DFT results

r2SCAN meta-GGA run on AlBN2 (space group P3m1) finished: orientationally averaged effective hole mass (harmonic average) = 0.886 m₀
DFT (PBE) run on NaInSnO4 (space group Pmc21) (remark: doubtful) finished: orientationally averaged effective hole mass (harmonic average) = 3.552 m₀